DFT results

[r2SCAN] Ta2OsAl3 in P63/mmc: ρ_calc = 11.44 g/cm3, decomposition energy ΔEd (compound minus competing phases) = -3 meV atom⁻¹, cohesive energy per atom = 6.27 eV/atom, DOS(EF) = 0.55 per eV per atom
[r2SCAN] scheelite-type BaWO₄: ρ_calc = 6.33 g/cm3, decomposition energy ΔEd (compound minus competing phases) = -88 meV atom⁻¹, cohesive energy per atom = 6.42 eV/atom; vs expt.: density 6.4 g/cm³ (tetragonal)
[r2SCAN] SrCu₂O₂ in I4₁/amd: ρ_calc = 5.61 g/cm3, decomposition energy ΔEd (compound minus competing phases) = 28 meV atom⁻¹, cohesive energy per atom = 4.57 eV/atom; vs expt.: density 5.54 g/cm³ (single crystal, X-ray density, X-ray diffraction)
[r2SCAN] Mn3Co4Si in R-3m: ρ_calc = 7.96 g/cm3, decomposition energy ΔEd (compound minus competing phases) = 36 meV atom⁻¹, cohesive energy per atom = 4.46 eV/atom, DOS(EF) = 0.54 per eV per atom
[r2SCAN] HfNb₂Mo in Fm3̄m: ρ_calc = 10.60 g/cm3, decomposition energy ΔEd (compound minus competing phases) = 132 meV atom⁻¹, cohesive energy per atom = 6.16 eV/atom, DOS(EF) = 1.43 per eV per atom
[r2SCAN] Y₂AuS in Cmcm: ρ_calc = 7.41 g/cm3, decomposition energy ΔEd (compound minus competing phases) = 2 meV atom⁻¹, cohesive energy per atom = 5.25 eV/atom, DOS(EF) = 0.48 per eV per atom
[r2SCAN] Ba₂Pt in R3̄m: ρ_calc = 5.65 g/cm3, decomposition energy ΔEd (compound minus competing phases) = -38 meV atom⁻¹, cohesive energy per atom = 3.97 eV/atom, DOS(EF) = 0.46 per eV per atom
[vdW-DF3-opt2] NdBiOS₂ in P4/nmm: ρ_calc = 6.47 g/cm3, decomposition energy ΔEd (compound minus competing phases) = 24 meV atom⁻¹
[rev-vdW-DF2] rhombohedral Al₄C₃ in R3̄m: ρ_calc = 2.95 g/cm3, decomposition energy ΔEd (compound minus competing phases) = -178 meV atom⁻¹; vs expt.: density 2.95 g/cm³ (hexagonal, 298 K)
[r2SCAN+rVV10] Bi2S in P-3m1: ρ_calc = 8.34 g/cm3, decomposition energy ΔEd (compound minus competing phases) = 40 meV atom⁻¹, cohesive energy per atom = 2.94 eV/atom, DOS(EF) = 0.06 per eV per atom
[r2SCAN] SrZn₄ in Cmcm, non-spin-polarized: ρ_calc = 5.79 g/cm3, cohesive energy per atom = 1.77 eV/atom, DOS(EF) = 0.494 per eV per atom
[r2SCAN] Zr₂IrGa₈ in P4/mmm: ρ_calc = 8.24 g/cm3, decomposition energy ΔEd (compound minus competing phases) = 17 meV atom⁻¹, cohesive energy per atom = 4.24 eV/atom, DOS(EF) = 0.35 per eV per atom